Calculated properties

Calculations on an O atom (in GeH3O3; bonded to 2 O) of the adsorbed product of the step O-GeH3* + O3 → O-GeH2(OOOH)* (earlier: Ge2H6 binds at O-H and loses GeH3 as GeH4; GeH3 = germyl) on α-cristobalite SiO2(101) with 4.9 single silanols per nm² (coverage 0.61 per nm²) with r2SCAN ΔSCF on r2SCAN+rVV10 geometries (remark: its lab check passed, but had no case like this; the product may have lower forms) yield an O 1s BE shift from the substrate line (initial-state part only) of 3.09 eV. Calculations on an O atom (bonded to 2 Hf at 1.92 to 1.98 Å with an angle of 116°; 2.4 Å from the defect's centre; 1.2 Å into the amorphous HfO2 from the interface) at an O vacancy (charge +1; spin moment 1 μB; 3.2 Å into the amorphous HfO2 from the interface) in a stack of non-crystalline HfO2 on top of a single WS2 monolayer with PBEsol ΔSCF on HSE06+D3(BJ) geometries (remark: atoms' shifts narrowly missed their lab check; one small model of the interface) yield an O 1s core-level shift in the initial-state approximation, with respect to the same atom in the absence of the defect of 0.51 eV and a final-state term of ΔE_B(O 1s) relative to the same atom in the defect-free model of 0.01 eV.